{"formula": "AuAg14Bi", "sg": "Amm2, orthorhombic", "case": "neutral V(Ag) (site 2 of 7), 32 atoms/cell", "xc": "DFT-r2SCAN", "mean radial displacement of the defect's first coordination shell (positive outward) [angstrom]": -0.028, "greatest distance moved by any host atom [angstrom]": 0.055}
{"formula": "Ba2SrCaP2O", "sg": "Immm, orthorhombic", "xc": "DFT-HSE06", "elastic Debye temperature θ_D [K]": 311.4}
{"formula": "Y3GaSe4S2", "sg": "P1, triclinic", "xc": "DFT-HSE06", "volume per atom [Å³/atom]": 24.9}
{"formula": "Pb2Bi2Se5", "sg": "P-3m1", "xc": "DFT-HSE06", "computed maximum gap around the Fermi energy [eV]": 0.950, "computed electronic gap between occupied and empty levels [eV]": 0.950}
{"formula": "In5AlP6", "sg": "R3, rhombohedral", "xc": "PET-OMAD-S (machine-learned potential)", "bulk modulus [GPa]": 67}
{"formula": "L12 MnNi3", "sg": "Pm-3m", "measured": "ordered moment = 3.2 μB (for Mn, ordered alloy)", "xc": "TM", "D(E) averaged from about 0.4 eV below to about 0.4 eV above E_F [states/eV per atom]": 0.910, "spin polarisation of the electronic states near the Fermi level [%]": 4.17, "largest single-site spin moment (m_max) [μ_B]": 3.353}
{"formula": "Co5Pd3", "sg": "R3m, rhombohedral", "xc": "MEAM (force field)", "bulk modulus [GPa]": 225}
{"formula": "EuCrO4", "sg": "I41/amd", "case": "(100) surface, 3.6 Å film", "xc": "DFT-PBEsol", "largest single-site spin moment (m_max) [μ_B]": 6.489}
{"formula": "ZrNi2Si2", "sg": "I4/mmm, tetragonal", "case": "Ti(Zr), substitution level 1/5", "xc": "PET-OMAD-S (machine-learned potential)", "substitutional energy [eV]": 1.02}
{"formula": "HfNiAl", "sg": "P-62m, hexagonal", "case": "Au(Ni) (6-fold site), substitution level 1/9", "xc": "DFT-r2SCAN", "lattice parameter a [angstrom]": 6.854, "c lattice constant [angstrom]": 3.473, "average distance from the dopant site to its 6 nearest neighbors [angstrom]": 2.550, "lattice volume change on a per-atom basis [%]": 2.250}
{"formula": "Mo4CoGaSe8", "sg": "F-43m, cubic", "xc": "DFT-HSE06", "largest single-site spin moment (m_max) [μ_B]": 1.783}
{"formula": "Mn2IrGa", "sg": "P4/mmm, tetragonal", "case": "Zn(Ga), substitution level 1/8", "xc": "DFT-PBEsol", "remark": "not the ground state", "net μ_spin per cell [μ_B]": 40.78, "largest single-site spin moment (m_max) [μ_B]": 2.451}
{"formula": "Mn3Ge2(10-11) surface", "sg": "R-3m, rhombohedral", "case": "12.6 Å thick", "xc": "DFT-r2SCAN", "remark": "doubtful", "work function φ [eV]": 4.36}
{"formula": "Hf2WSi3C6", "sg": "P3m1, trigonal", "case": "neutral V(C) (site 3 of 6), 36 atoms/cell", "xc": "DFT-PBEsol", "D(E) averaged from about 0.4 eV below to about 0.4 eV above E_F [states/eV per atom]": 0.288}
{"formula": "PbIn2O4", "sg": "Fd-3m", "xc": "DFT-HSE06", "E_form [eV/atom]": -1.45}
{"formula": "In2ScAgPd2", "sg": "I4mm, tetragonal", "xc": "vdW-DF-cx", "remark": "doubtful: it includes the strain energy of another functional's geometry", "E_form [eV/atom]": -0.50}
{"formula": "MgNi2Ga", "sg": "P4/mmm, tetragonal", "xc": "DFT (LDA)", "remark": "doubtful: it includes the strain energy of another functional's geometry", "E_form [eV/atom]": -0.35}
{"formula": "B2 PdAl", "sg": "Pm-3m", "case": "Ga substituting for Pd, 12.5% Ga", "xc": "DFT (LDA)", "D(E) averaged from about 0.4 eV below to about 0.4 eV above E_F [states/eV per atom]": 0.274}
{"formula": "Pb7S3Se3Te", "sg": "Cm, monoclinic", "case": "Sn(Pb) (site 2 of 7), substitution level 1/21", "xc": "DFT (LDA)", "remark": "doubtful: it includes the strain energy of another functional's geometry", "substitutional energy [eV]": 0.25}
{"formula": "Sn2SSe3", "sg": "P2/m, monoclinic", "case": "free-standing 2D crystal, 2-layer stack", "xc": "r2SCAN+D3(BJ)", "electron affinity (EA) [eV]": 5.22}
{"formula": "NaCl-type plutonium monotelluride", "case": "Y(Pu), substitution level 1/16", "xc": "HISS", "net μ_spin per cell [μ_B]": 79.71, "largest single-site spin moment (m_max) [μ_B]": 4.968}
{"formula": "Sr2Ca2Mg(110) surface", "sg": "I4/mmm, tetragonal", "case": "11.7 Å thick", "xc": "optB88-vdW", "D(E) averaged from about 0.2 eV below to about 0.2 eV above E_F [states/eV per atom]": 1.055}
{"formula": "Hf2Rh", "sg": "Fd-3m", "case": "Ta substituting for Hf (6-fold site), 1 in 16", "xc": "r2SCAN+SOC", "D(E) averaged from about 0.4 eV below to about 0.4 eV above E_F [states/eV per atom]": 0.829}
{"formula": "Ca6PdAu5(010) surface", "sg": "Cmmm, orthorhombic", "case": "22.6 Å thick", "xc": "DFT (LDA)", "remark": "doubtful: it includes the strain energy of another functional's geometry", "surface energy γ [J m-2]": 0.80}